{"formula": "InGa2AlSb4", "sg": "P-42m", "case": "neutral In vacancy, 32-atom cell, from the pure elements", "xc": "r2SCAN", "formation energy [eV]": 2.82}
{"formula": "Co3Si (cobalt silicide)", "sg": "P6_3/mmc, No. 194", "case": "Sb_Si center, 1 out of 6", "xc": "rev-vdW-DF2", "average DOS within approximately ±0.4 eV of the Fermi level [states/eV per atom]": 1.351}
{"formula": "YAgS2 (yttrium silver sulfide)", "sg": "P3m1, No. 156", "case": "(11-20) facet, 6.0-Å-thick slab", "xc": "HSE06", "ionisation energy [eV]": 5.63}
{"formula": "Ga6AsP5", "sg": "R3, No. 146", "xc": "GFN1-xTB (tight binding)", "cell volume per atom [Å^3/atom]": 22.7}
{"formula": "Mg3YCu3 intermetallic", "sg": "P6_3/m, No. 176", "case": "(0001) facet, 8.7-Å-thick slab", "xc": "HISS", "remark": "doubtful: it includes the strain energy of another functional's geometry", "specific surface energy [J/m²]": 1.01}
{"formula": "La3NTeSe", "sg": "P2_1/m, No. 11", "xc": "PBEsol", "cell volume per atom [Å^3/atom]": 29.5}
{"formula": "B2 NiAl", "case": "Cr_Ni center, x_Cr = 6.25%", "xc": "OFR2", "remark": "doubtful: the cell isn't fully relaxed", "average DOS within approximately ±0.4 eV of the Fermi level [states/eV per atom]": 0.508, "spin polarization around the Fermi energy [%]": -10.33, "total spin magnetic moment of the cell [μ_B]": 2.328, "highest spin moment of any atom [μ_B]": 2.272}
{"formula": "SrAu2AgGe", "case": "(010) film, about 9 Å thick ({100} on the underlying tetragonal axes), with Sn for the outermost Ge", "xc": "SOGGA", "average DOS within approximately ±0.2 eV of the Fermi level [states/eV per atom]": 0.488}
{"formula": "CrIr3 intermetallic", "sg": "Pm-3m, No. 221", "case": "(111) facet, 6.5-Å-thick slab", "xc": "BLYP", "average DOS within approximately ±0.2 eV of the Fermi level [states/eV per atom]": 1.110, "highest spin moment of any atom [μ_B]": 2.228}
{"formula": "CaScSe2 (calcium scandium selenide)", "sg": "R-3m, No. 166", "case": "(10-10) facet, 3.4-Å-thick slab", "xc": "LDA", "remark": "doubtful: it includes the strain energy of another functional's geometry", "specific surface energy [J/m²]": 1.08}
{"formula": "Ba3CaRu2O9", "sg": "P-3m1", "case": "Fe substituting for Ru, 25% Fe", "xc": "PBEsol", "average DOS within approximately ±0.4 eV of the Fermi level [states/eV per atom]": 0.275, "total spin magnetic moment of the cell [μ_B]": 0.009, "highest spin moment of any atom [μ_B]": 1.994}
{"formula": "Mg3AgIn12 intermetallic", "sg": "P4/mmm, No. 123", "case": "neutral Ag_Mg center (site 2 of 2), 32-atom supercell, referenced to the pure elements", "xc": "r2SCAN", "formation energy [eV]": 0.47}
{"formula": "C54 TiSi2", "case": "Mg_Ti center, x_Mg = 25%", "xc": "r2SCAN", "remark": "doubtful: the average over energy may be far from the value at the Fermi level itself, and can even change the other way", "average DOS within approximately ±0.4 eV of the Fermi level [states/eV per atom]": 0.338}
{"formula": "SrPtIn4 intermetallic", "sg": "Cmcm, No. 63", "case": "(110) facet, 4.4-Å-thick slab", "xc": "HSE06", "calculated band gap Eg [eV]": 0.00}
{"formula": "RuSn2 intermetallic", "sg": "I4/mcm, No. 140", "xc": "r2SCAN", "average DOS within approximately ±0.4 eV of the Fermi level [states/eV per atom]": 0.616}
{"formula": "In3Al2GaP6 (indium aluminum gallium phosphide)", "sg": "Cm, No. 8", "xc": "DD-r2SCANH", "calculated band gap Eg [eV]": 2.36}
{"formula": "In7PAs4Sb2", "sg": "P1, No. 1", "case": "neutral Va_Sb center (site 2 of 2), 28-atom supercell, referenced to the pure elements", "xc": "LDA", "remark": "doubtful: it includes the strain energy of another functional's geometry", "formation energy [eV]": 2.55}
{"formula": "HfV8Mo3 intermetallic", "sg": "P3m1, No. 156", "xc": "PET-OMat-S (machine-learned potential)", "cell volume per atom [Å^3/atom]": 14.8}
{"formula": "TlMnAsI6", "sg": "P312, No. 149", "case": "(11-20) facet, 14.6-Å-thick slab", "xc": "GAM", "highest spin moment of any atom [μ_B]": 4.426}
{"formula": "ZrNiGe (zirconium nickel germanide)", "sg": "P4/nmm, No. 129", "case": "(100) facet, 13.3-Å-thick slab", "xc": "r2SCAN", "average nearest-neighbor distance ⟨dNN⟩ [Å]": 2.513, "geometric slab thickness excluding atomic radii [Å]": 11.82, "minimum nearest-neighbour distance [Å]": 2.337}
{"formula": "BaPtAuBi2", "case": "(100) film, about 10 Å thick (on the ordered crystal's own axes), with As for the outermost Bi", "xc": "HSE06", "work function Φ [eV]": 3.72}
{"formula": "IrRh2NiAl4 intermetallic", "sg": "R-3m, No. 166", "case": "(10-10) facet, 6.0-Å-thick slab", "xc": "HISS", "work function Φ [eV]": 4.51}
{"formula": "PuRh3", "sg": "Pm-3m", "case": "(111) surface, 6.8 Å film", "xc": "LDA (VWN)", "average DOS within approximately ±0.2 eV of the Fermi level [states/eV per atom]": 4.436}
{"formula": "ordered Mg0.25Cd0.5Hg0.25S", "sg": "Pm, No. 6", "case": "Sb_Mg center, 1 out of 4", "xc": "r2SCAN+rVV10", "ΔE_sub [eV]": 4.63}